Calculated properties

Crystal & Space group & Method & Remark & SnSiS$_4$–TiSiS$_4$ mixing energy (P$\bar{4}$m2 endmembers as reference) [meV/atom] \\
\hline
Ti3SnSi4S16 & I-4m2 & PET-MAD-S 1.6+D3(BJ) (machine-learned potential) & doubtful: the cell and its end members may not have kept one structure & -3.430 \\